Ag2CuVTe4 (P-42m), (100) surface, ending in half a plane of Ag over 2 Te
functional: r2SCAN+rVV10
γ$_{surf}$: 0.43 J/m²

Ta$_4$MoFe(001) (P4/mmm), outermost layer half a plane of Fe, subsurface Ta
functional: r2SCAN
change in distance of the outermost Fe atoms from the slab midplane on relaxation: -0.20 Å